* IrNiSn2 (Pmma): r2SCAN meta-GGA electrons per atom (filled shells, Sn 5p) 2.6, band centre from the Fermi level (filled shells, Sn 5p) -3.47 eV